Q: What does rev-vdW-DF2 give for the reaction Ru(chd)(CO)3* + O* → Ru(CO)3* + cyclo[CH(O)CH2CH2CHCHCH]* on Ru(10-15) precovered with 5.9 O per nm² (1.69 nm² cell, chd: 1,3-cyclohexadiene) (remark: this method missed its lab check on clean surfaces' barriers; a ligand is bound by another atom than usual; the layer rearranges into a higher form than its reference, and a lower one may exist; an adsorbed state may be short-lived; the barrier may be far too high, as the path may not begin at the reactant's lowest pose; the search may have missed a lower arrangement of the layer; only an estimate, as no saddle converged)?
A: The activation energy relative to the separately adsorbed reactants is 1.98 eV.

Task: estimate the r2SCAN+rVV10//rev-vdW-DF2 result for cyclo[C(CH₂CH₂)CHCHCHCH]_ad + O_ad → cyclo[C(CH₂CH)CHCHCHCH]_ad + OH_ad on the (100) surface of Ir (remark: the same calculation in rev-vdW-DF2 missed its lab check; a lower minimum lies just before the saddle).
Answer: activation energy relative to the separately adsorbed reactants 0.64 eV

Q: What does r2SCAN+rVV10//rev-vdW-DF2 give for NH₃* + I* -> NH₂* + HI* on Mo/Si-terminated tetragonal MoSi₂ (110) (remark: the same calculation in rev-vdW-DF2 missed its lab check)?
A: The activation energy relative to the separately adsorbed reactants is 1.75 eV.

Q: What does RPBE//rev-vdW-DF2 give for the reaction Rh(EtCp)(chd)* + O* → Rh(cyclo[CH2CHCHCHCHCH])(EtCp)* + OH* on Rh(100) (chd: 1,3-cyclohexadiene)?
A: The activation energy relative to the separately adsorbed reactants is 1.21 eV.